Computed values

r2SCAN predicts that Sn-119 Mossbauer data on La$_9$AlSn$_2$ [P4/mmm] has a Sn isomer shift δ (vs. CaSnO$_3$ or SnO$_2$) of 1.78 mm/s, a tin quadrupole splitting Δ of -0.08 mm/s, an electric field gradient (EFG) V$_{zz}$ at tin nuclei of 0.93 ×10²¹ V/m² and a η$_Q$(Sn) of 0.00.
r2SCAN predicts that BiRuO$_4$ [P2$_1$/c] (remark: elastically unstable) has a C44 of 85.1 GPa, a C55 of 31.4 GPa, a C66 of -21.4 GPa, a C15 of -8.0 GPa, a C25 of 2.0 GPa and a C35 of -6.2 GPa.
HSE06 gives YAg(SO$_4$)$_2$ [R$\bar{3}$] a calculated electronic band gap of 5.67 eV.
r2SCAN gives RuAuZn [P4/nmm] a density of states at the Fermi energy of 0.44 per eV per atom.
r2SCAN+rVV10 gives RaAgAmTe3 [Cmcm] an electric field gradient (EFG) V$_{zz}$ at silver nuclei of -1.69 ×10²¹ V/m², a η$_Q$(Ag) of 0.23, an electric field gradient (EFG) V$_{zz}$ at radium nuclei of -2.83 ×10²¹ V/m² and a η$_Q$(Ra) of 0.76.
r2SCAN predicts that Sc$_4$Ga$_2$S [C2/m] has an imaginary part of the dielectric constant due to interband transitions at 0.5 eV of 52, an imaginary part of the dielectric constant due to interband transitions at 0.75 eV of 31, an imaginary part of the dielectric constant due to interband transitions at 1 eV of 29, an imaginary part of the dielectric constant due to interband transitions at 1.25 eV of 26, an imaginary part of the dielectric constant due to interband transitions at 1.5 eV of 17 and an imaginary part of the dielectric constant due to interband transitions at 2 eV of 16.
r2SCAN+rVV10 gives NiMnFeS3 [P21/m] a C11 of 42.4 GPa, a C12 of 17.5 GPa, a C13 of 25.8 GPa, a C22 of 100 GPa, a C23 of 20.2 GPa and a C33 of 83.2 GPa.
r2SCAN+rVV10 gives UCl3·6H2O [P2/c] a U atomic magnetic moment μ(U) of 2.54 μB.